{"compound": "amorphous In-Ga-Zn-O (In:Ga:Zn = 1:3:2)", "system": "O atom (bonded to 2 Ga and 1 Zn; 3.00 Å from the defect) at interstitial H (charge -1; as H on metal; nearest metals Ga at 1.5 Å, Zn at 2.5 Å, In at 2.5 Å, Ga at 3.0 Å and Zn at 3.4 Å)", "method": "HSE06 on r²SCAN geometries", "remark": "such values missed their lab check; a learned potential made the glass; usually not the lowest form at this charge", "electric quadrupole coupling constant C_Q of the O-17 nucleus [MHz]": 5.06}